Calculated properties

| Formula | Symmetry | System | Functional | Remark | Result |
|---|---|---|---|---|---|
| Ca2Pd2Au3 (001) | C2/m | film 12.8 angstroms in thickness | HISS | - | calculated band gap 0.00 eV |
| Sn3Ge7Si6 | R3m | neutral missing silicon atom (v_Si) (site 1 of 6), pure-element reservoirs, 48-atom supercell | LDA | doubtful: it includes the strain energy of another functional's geometry | formation enthalpy 2.94 eV |
| Rb2VF2Cl4 (110) | C2/m | film 16.8 angstroms in thickness | HSE | - | γ_surf 0.06 J m-2 |
| HgWO4 (mercury tungstate) | C2/c | zinc at the mercury position (Zn_Hg), 1 of 4 replaced | r²SCAN | - | substitution energy E_sub -1.95 eV |
| Mg6La2Ge3 | P-62m | - | r²SCAN | - | unit cell dimension a 8.256 angstrom; unit-cell edge length c 4.373 angstrom; crystallographic density Dx 4.127 g/cm³; average nearest-neighbour interatomic distance 2.779 angstrom; minimum interatomic distance 2.646 angstrom |
| MgHgSe2 (100) | Pna21 | film 14.8 angstroms in thickness | TM | - | ionisation energy 5.81 eV |
| NaBi3O4Br2 | Amm2 | - | r²SCAN | - | unit cell dimension a 5.562 angstrom; unit-cell edge length b 5.571 angstrom; unit-cell edge length c 12.69 angstrom |
| Zr3Nb2Sn3 | P63/mcm | - | LAK | - | density of states within about 0.4 eV of the Fermi energy 0.602 states/eV per atom |
| Sn8Si7C | P1 | neutral missing tin atom (v_Sn) (site 2 of 8), 32 atoms/cell | LDA | - | density of states within about 0.4 eV of the Fermi energy 0.255 states/eV per atom |
| Hf3Zr3C4N2 | P-3m1 | sulfur at the nitrogen position (S_N), 1 of 6 replaced | HSE | - | substitution energy E_sub 1.45 eV |
| CaRuAsF | P4/nmm | (100) surface, 8.1 Å film | vdW-DF3-opt1 | - | density of states within about 0.2 eV of the Fermi energy 0.378 states/eV per atom |
| Ru2CoAl3 | P4/nmm | (100) surface, 10.4 Å film | GGA-PBEsol | - | γ_surf 2.54 J m-2 |
| HfPdSi | P21/m | - | r2SCAN+D3(BJ) | doubtful: it includes the strain energy of another functional's geometry | formation energy per atom -1.01 eV per atom |
| Ga2B3N5 | Cm | neutral missing nitrogen atom (v_N) (site 5 of 5), 30 atoms/cell | rMS-RPBEl | - | calculated maximum gap around the Fermi energy 1.357 eV; calculated energy gap between occupied and unoccupied states 0.174 eV |
| Cu2Al (001) | Cmcm | film 4.2 angstroms in thickness | mBEEF | - | work function Φ 4.89 eV |
| Sn5SiN8 | R-3m | - | HSE | - | crystallographic density Dx 7.144 g/cm³; average nearest-neighbour interatomic distance 2.023 angstrom; unit cell dimension a 6.233 angstrom; unit-cell edge length c 15.21 angstrom; mean bond length at the Si site for 4-fold coordination 1.985 angstrom; mean bond length at the Sn site for 4-fold coordination 2.116 angstrom |
| CaLaZnIn | F-43m | (110) surface, 8.0 Å film | HSE | - | work function Φ 3.44 eV |
| ZrTe (zirconium monotelluride) | P-6m2 | manganese at the zirconium position (Mn_Zr), 1 of 18 replaced | rMS-RPBEl | doubtful: it includes the strain energy of another functional's geometry | substitution energy E_sub 2.17 eV |
| Ni2SeTe2 | P-1 | (001) surface, 14.9 Å film | GGA-PBEsol | - | γ_surf 0.29 J m-2 |
| VSe2 (vanadium diselenide) | P-6m2 | - | HSE06+D3 | - | largest on-site spin moment 1.211 μB |
| TiNi3Al4 (100) | I4/mmm | film 9.7 angstroms in thickness | GGA-PBEsol | - | γ_surf 1.89 J m-2 |
| CrPO5 | Cc | molybdenum at the chromium position (Mo_Cr), 1 of 4 replaced | WC | - | total spin magnetic moment of the cell 3.998 μB; largest on-site spin moment 1.733 μB |
| Y2V2O7 (110) | C2/m | film 16.0 angstroms in thickness | LDA | - | largest on-site spin moment 1.552 μB |
| YSc4Pd5 | P4/mmm | - | SOGGA | - | density of states within about 0.2 eV of the Fermi energy 0.616 states/eV per atom |